Calculated properties

With r2SCAN+U+rVV10, we obtain for CoMoI6 [P1] a magnetization M of 0.62 μB per atom.

Calculations on Pd2IBrCl2 [Pc] with DFT (r2SCAN) yield a magnetization M of 0.00 μB per atom.

Calculations on GdLuO3 [Cm] with DFT (r2SCAN) (remark: the magnetic order is undecided) yield a magnetization M of 0.47 μB per atom.

With DFT (r2SCAN), we obtain for SrHfO3 [Cmcm] a magnetization M of 0.00 μB per atom.

Calculations on RbRhSn3 [P6_3/mmc] with r2SCAN+rVV10 yield a magnetization M of 0.00 μB per atom.

With DFT (r2SCAN), we obtain for RhSn4 [P2_1/m] a magnetization M of 0.00 μB per atom.

Calculations on LiTaCoGa [F-43m] with DFT-PBE yield a magnetization M of 0.00 μB per atom.

Calculations on Na2RaSiO4 [I-42m] with DFT (r2SCAN) yield a magnetization M of 0.00 μB per atom.